DFT results

An Al atom (bonded to 5 O at 1.74 to 2.14 Å; 5.4 Å into the amorphous Al2O3 from the electrode's outer plane) in a stack of amorphous Al2O3 between TaN(001) electrodes with 4.8 more O per nm² was studied in r2SCAN ΔSCF (remark: atoms' shifts narrowly missed their lab check; one small model of the interface; the stack has a lower, rebuilt form; the shift's zero is unsure by a few tenths of an eV; the frozen core made Al's shifts 12% off in test molecules), where its core-level Al 2p binding-energy shift (relative to the mean line 3 to 5.5 Å from the metal in the amorphous Al2O3) equals 0.64 eV. Within transition-state theory on ωB97M-V//r2SCAN+rVV10, the reaction O-H* + MoCp2H2 → O-MoH(C5H5)2* + H2 (MoCp2H2 = bis(cyclopentadienyl)dihydridomolybdenum) at a full inhibitor layer of bis(dimethylamino)dimethylsilane (bound by SiMe2(NMe2)2 + H* → SiC4H12N* + C2H7N; 2.1 per nm²) on amorphous SiO2 with 4.1 OH per nm² (1.45 nm² cell, gas at 10 Pa) (remark: not checked against measurements; a spectator ligand has slipped on or left its metal; an unconfirmed saddle; one patch of a glass that a learned potential made; the slab has a lower form; with estimated vibrations) is found to have a Arrhenius activation energy of the reaction from the adsorbed state (250 °C) of 3.13 eV, a log10 of the rate constant of the reaction from the adsorbed state in s⁻¹ (250 °C) of -17.4, a log10 of the reverse rate constant in s⁻¹ (250 °C) of -9.9 and a log10 of the reaction probability per collision (250 °C) of -26.8. Hf0.5Zr0.5O2:(Al,Ta) in the polar Pca2₁ phase, on 3.12% and 3.12% of cation sites respectively (0 GPa, one Hf15Zr15AlTaO64 quasirandom supercell, spatially uniform +P to −P switching, cross-plane oxygen motion through Pbcm) was studied in HSE06 on r2SCAN+rVV10 geometries, where its calculated band gap (at the transition state) equals 5.28 eV. Within optB88-vdW//rev-vdW-DF2, C2H2* dissociation to 2 CH* on Rh(111) pre-covered with 4.0 I atoms/nm² (surface cell area 1.01 nm²) (remark: not checked against measurements) is found to have a reaction energy (each species adsorbed separately) of -0.40 eV.